Formula  Symmetry  Case  Method  Remark  Result
rhombohedral lanthanum aluminum oxide  -  substitutional Nb impurity at the La site  r2SCAN  the spin is unsure  number of unpaired electrons (q = +2) 0.0; number of unpaired electrons (q = +1) 1; number of unpaired electrons (q = 0) 2; number of unpaired electrons (q = -1) 1; on-site magnetic moment of Nb in the +1 charge state, integrated over the PAW sphere 0.75 μB; on-site magnetic moment of Nb in the 0 charge state, integrated over the PAW sphere 1.47 μB
ordered PbZr0.5Ti0.5O3  R3m  substitutional Nb impurity at the Pb site, substitutional site 3a, coordination number 9 with O ligands, mean bond length at the site 2.77 Å  r2SCAN  a lower state may be missing; the spin is unsure  number of unpaired electrons (q = +3) 0.0; number of unpaired electrons (q = +2) 1; number of unpaired electrons (q = +1) 2; number of unpaired electrons (q = 0) 1; on-site magnetic moment of Nb in the +2 charge state, integrated over the PAW sphere 0.71 μB; on-site magnetic moment of Nb in the +1 charge state, integrated over the PAW sphere 1.15 μB
ordered Mg0.5Zn0.5Se  P-4m2  substitutional Sr impurity at the Zn site, ordered phase of the alloy  r2SCAN+rVV10  -  number of unpaired electrons (q = +1) 1; number of unpaired electrons (q = 0) 0.0
CaF2  Fm-3m  interstitial Pt  r2SCAN  the spin is unsure; a lower state may be missing; the guest may have taken a host atom's site  number of unpaired electrons (q = +4) 0.0; number of unpaired electrons (q = +3) 1; on-site magnetic moment of Pt in the +3 charge state, integrated over the PAW sphere 0.72 μB
zinc-blende boron phosphide  F-43m  Pd in an interstitial position  r2SCAN  the spin is unsure; a lower state may be missing  number of unpaired electrons (q = +1) 1; number of unpaired electrons (q = 0) 0.0; on-site magnetic moment of Pd in the +1 charge state, integrated over the PAW sphere 0.13 μB
alpha-quartz germanium oxide  P3121  substitutional Li impurity at the Ge site  r2SCAN  -  number of unpaired electrons (q = -3) 0.0; on-site magnetic moment of Li in the +2 charge state, integrated over the PAW sphere 0.00 μB; on-site magnetic moment of Li in the 0 charge state, integrated over the PAW sphere 0.00 μB; on-site magnetic moment of Li in the -2 charge state, integrated over the PAW sphere -0.01 μB
CuAu-I Ga0.5Al0.5As  -  substitutional Fe impurity at the Al site, ordered phase of the alloy  r2SCAN  -  number of unpaired electrons (q = 0) 5; number of unpaired electrons (q = -1) 4; on-site magnetic moment of Fe in the 0 charge state, integrated over the PAW sphere 3.58 μB; on-site magnetic moment of Fe in the -1 charge state, integrated over the PAW sphere 3.27 μB
ordered Mg0.5Zn0.5O  Pmc21  substitutional Au impurity at the Mg site, ordered phase of the alloy  r2SCAN  the spin is unsure  number of unpaired electrons (q = +2) 1; number of unpaired electrons (q = 0) 1; number of unpaired electrons (q = -1) 0.0; on-site magnetic moment of Au in the +2 charge state, integrated over the PAW sphere 0.25 μB; on-site magnetic moment of Au in the 0 charge state, integrated over the PAW sphere 0.36 μB
GaAl7N8  Cm  interstitial Pd, an ordered alloy  r2SCAN  the spin is unsure; a lower state may be missing  number of unpaired electrons (q = +4) 0.0; number of unpaired electrons (q = +3) 1; number of unpaired electrons (q = +2) 2; number of unpaired electrons (q = +1) 1; number of unpaired electrons (q = 0) 0.0; number of unpaired electrons (q = -1) 1
ordered Sc0.125Al0.875N  Cm  substitutional Pt impurity at the Al site, ordered-alloy cell, site 2a, N coordination number 4, mean interatomic distance to these N atoms 1.91 Å  r2SCAN  the spin is unsure  number of unpaired electrons (q = +3) 0.0; number of unpaired electrons (q = +2) 1; number of unpaired electrons (q = 0) 1; number of unpaired electrons (q = -2) 1; number of unpaired electrons (q = -3) 0.0; on-site magnetic moment of Pt in the +2 charge state, integrated over the PAW sphere 0.35 μB
zinc-blende ZnS  -  substitutional B impurity at the Zn site  r2SCAN  -  number of unpaired electrons (q = +1) 0.0; number of unpaired electrons (q = 0) 1; number of unpaired electrons (q = -1) 0.0
zirconium orthosilicate  I41/amd  substitutional B impurity at the Si site  r2SCAN  -  number of unpaired electrons (q = +1) 0.0; number of unpaired electrons (q = 0) 1; number of unpaired electrons (q = -1) 0.0
alpha-Ga2O3  R-3c  interstitial Ar  r2SCAN  the spin is unsure; a lower state may be missing  number of unpaired electrons (q = +3) 1; number of unpaired electrons (q = +2) 0.0; number of unpaired electrons (q = 0) 0.0; on-site magnetic moment of Ar in the +3 charge state, integrated over the PAW sphere 0.01 μB
ordered Hf0.5Zr0.5O2  Cmmm  substitutional Sc impurity at the Zr site  r2SCAN  -  number of unpaired electrons (q = +1) 0.0; number of unpaired electrons (q = 0) 1; number of unpaired electrons (q = -1) 0.0
magnesium aluminum oxide spinel  Fd-3m  substitutional vanadium impurity at the Mg site  r2SCAN  -  number of unpaired electrons (q = +3) 0.0; number of unpaired electrons (q = +2) 1; number of unpaired electrons (q = +1) 2; number of unpaired electrons (q = 0) 3; number of unpaired electrons (q = -1) 4; on-site magnetic moment of V in the +2 charge state, integrated over the PAW sphere 0.96 μB
gallium antimonide  -  substitutional I impurity at the Sb site  r2SCAN+rVV10  -  number of unpaired electrons (q = +2) 0.0; number of unpaired electrons (q = +1) 1; number of unpaired electrons (q = 0) 0.0; on-site magnetic moment of I in the +1 charge state, integrated over the PAW sphere 0.07 μB
C-type scandium(III) oxide  -  substitutional vanadium impurity at the Sc site, 24d site, 6-fold O coordination, mean distance 2.12 Å  r2SCAN  -  number of unpaired electrons (q = +2) 0.0; number of unpaired electrons (q = +1) 1; number of unpaired electrons (q = 0) 2; number of unpaired electrons (q = -1) 3; on-site magnetic moment of V in the +1 charge state, integrated over the PAW sphere 0.97 μB; on-site magnetic moment of V in the 0 charge state, integrated over the PAW sphere 1.81 μB
ordered Mg0.75Cd0.25Te  P-43m  substitutional Mo impurity at the Mg site, ordered phase of the alloy  r2SCAN+rVV10  the spin is unsure  number of unpaired electrons (q = +2) 2; number of unpaired electrons (q = +1) 3; number of unpaired electrons (q = -1) 5; on-site magnetic moment of Mo in the +2 charge state, integrated over the PAW sphere 1.78 μB; on-site magnetic moment of Mo in the +1 charge state, integrated over the PAW sphere 2.54 μB; on-site magnetic moment of Mo in the -1 charge state, integrated over the PAW sphere 3.70 μB
orthorhombic antimony(III) selenide  Pnma  substitutional Sn impurity at the Sb site, substitutional on Wyckoff letter c (multiplicity 4), selenium coordination number 5, mean neighbour distance 2.84 Å  r2SCAN+rVV10  -  number of unpaired electrons (q = 0) 1; number of unpaired electrons (q = -1) 0.0
silicon carbodiimide nitride  Aea2  substitutional Bi impurity at the C site  r2SCAN  the spin is unsure  number of unpaired electrons (q = 0) 1; number of unpaired electrons (q = -1) 0.0; number of unpaired electrons (q = -2) 1; number of unpaired electrons (q = -3) 0.0; on-site magnetic moment of Bi in the -2 charge state, integrated over the PAW sphere 0.46 μB
ordered In0.25Al0.75As  P-43m  substitutional Na impurity at the Al site, ordered phase of the alloy  r2SCAN  the spin is unsure  number of unpaired electrons (q = 0) 2; number of unpaired electrons (q = -1) 1; number of unpaired electrons (q = -2) 0.0; on-site magnetic moment of Na in the 0 charge state, integrated over the PAW sphere 0.01 μB
ordered In0.5Al0.5P  P-4m2  substitutional Sr impurity at the Al site  r2SCAN  -  number of unpaired electrons (q = 0) 1; number of unpaired electrons (q = -1) 0.0; on-site magnetic moment of Sr in the 0 charge state, integrated over the PAW sphere 0.04 μB
ordered Ga0.25Al0.75P  P-43m  substitutional Cu impurity at the Ga site, ordered phase of the alloy  r2SCAN  the spin is unsure  number of unpaired electrons (q = +1) 3; number of unpaired electrons (q = 0) 2; number of unpaired electrons (q = -1) 1; number of unpaired electrons (q = -2) 0.0; on-site magnetic moment of Cu in the +1 charge state, integrated over the PAW sphere 0.50 μB; on-site magnetic moment of Cu in the 0 charge state, integrated over the PAW sphere 0.41 μB
ordered inverse spinel zinc orthostannate  P4122  substitutional Pd impurity at the Zn site, substitutional site 4a, coordination number 6 with O ligands, mean bond length at the site 2.13 Å  r2SCAN  the spin is unsure  number of unpaired electrons (q = +2) 0.0; number of unpaired electrons (q = +1) 1; number of unpaired electrons (q = 0) 0.0; on-site magnetic moment of Pd in the +1 charge state, integrated over the PAW sphere 0.60 μB